DFT results

trigonal Hf3V8Mo intermetallic (space group P3m1)
functional: DFT-r2SCAN
spectral extent of optical hyperbolicity: 0.00 eV
average imaginary part of the interband relative permittivity (800–2500 nm): 55

orthorhombic Sr2FeAlO5 (strontium iron aluminum oxide) (space group Cmc21)
functional: r²SCAN+U
average spin moment per Fe atom including induced moments: 5 Bohr magnetons